DFT results

* sapphire (alumina), nitrogen-vacancy pair (N_{O}–v_{O}), charge 0, spin 1/2, about C1 symmetry, nucleus: Al with 5 O at 1.87 to 2.04 Å and 1 N at 1.88 Å, 5.76 Å from the atom with the most spin: hybrid DFT (HSE06) (remark: the isotropic part lacks core polarization) smallest-magnitude principal value of the ²⁷Al hyperfine tensor 24.8 MHz, intermediate-magnitude principal value of the ²⁷Al hyperfine tensor 24.9 MHz, principal ²⁷Al hyperfine coupling of largest magnitude 29.6 MHz